With PBEsol, we obtain for a nanosheet of BaPbI an electron affinity of 4.50 eV.